Computed values

compound	symmetry	system	theory	remark	result
amorphous indium gallium zinc oxide with an atomic ratio of In:Ga:Zn = 2:1:3	-	H atom (of a hydroxyl; nearest O at 1.022 and 1.47 Å; its O has Zn at 1.98 Å (which has 4 O), Zn at 2.00 Å (4 O), Zn at 2.09 Å (4 O)) at interstitial H (charge +1; as a hydroxyl; nearest metals Zn at 2.3 Å, Zn at 2.3 Å, Zn at 2.7 Å, Zn at 2.7 Å and Ga at 2.8 Å)	r²SCAN	such values missed their lab check, which had only other elements; a learned potential made the glass	quadrupole coupling C_Q of ²H 0.147 MHz; field-gradient asymmetry η 0.08
gas-phase dissociation InCl(NEt2)⁻ → InCl + NEt2⁻	-	-	ωB97M-V//ωB97X-D3(BJ)	not checked against measurements	dissociation energy at 0 K 2.35 eV
gas-phase dissociation SiMe3⁻ → SiMe2 + CH3⁻	-	-	ωB97M-V//ωB97X-D3(BJ)	not checked against measurements	dissociation energy at 0 K 3.45 eV
a free-standing (100) film of 8 cation layers cut from tetragonal (P42/nmc) HfO2	-	indexed on a 3.6 × 3.6 × 5.2 Å cell, with 4 H2O taken up on each face per 37 Å² cell	r²SCAN+rVV10	not checked against measurements; it may have no barrier to the lower form; some molecules are loosely bound and turn easily; sensitive to the arrangement of H; only metastable	effective coordination number in cation layer 7 (counted from the face with the higher vacuum level) 7.1; effective coordination number in cation layer 8 (counted from the face with the higher vacuum level) 6.3
the reaction SiOC(CH3)(CHC(CH3)(O))* → acac* + Si* on Ir(211)	-	acac: acetylacetonate	optB88-vdW//rev-vdW-DF2	not checked against measurements	reaction energy (each species adsorbed separately) 0.21 eV
bare Ru(0001)	-	reaction Ru(tmm)(CO)3 → C7H5O3Ru* + H* (by C-H scission; Ru(tmm)(CO)3 = tricarbonyl(trimethylenemethane)ruthenium) at a full inhibitor layer of benzaldehyde (bound by benzaldehyde → C7H5O* + ½ H2; 2.5 per nm²), 1.57 nm² cell, gas at 10 Pa	transition-state theory on optB88-vdW//r²SCAN+rVV10	not checked against measurements; assumes that the H is carried off; the inhibitors move aside, over an unknown barrier; with estimated vibrations	log10 of the net rate per site in s⁻¹, ignoring competing reactions (150 °C) -18.6; log10 of the net rate per site in s⁻¹, ignoring competing reactions (250 °C) -15.3; log10 of the net rate per site in s⁻¹, ignoring competing reactions (350 °C) -13.0
Si	Fd-3m, No. 227	ordered alloy with germanium at a site fraction x = 1/32 on the silicon sublattice, neutral Si31Ge supercell, space group I-43m, uniaxial tension along [111], all other stress components relaxed	HSE06 on r²SCAN geometries	not checked against measurements; a rough estimate, from a coarse k-mesh; earlier instabilities weren't tested	ideal tensile strength (estimated at r2SCAN's peak strain) 22.0 GPa
gaseous MoCl5 in the saturated vapor over solid Mo2Cl10	-	molecular crystal in the Pnma structure, primitive cell containing 4 formula units	PBE0-D4//rev-vdW-DF2	the same calculation in rev-vdW-DF2 missed its lab check on differences between like compounds; melting and decomposition are ignored; the crystal's vibrations may need more k-points; the crystal's electronic state is unsure	mole fraction (at the temperature where the vapor pressure is 1 Torr) 1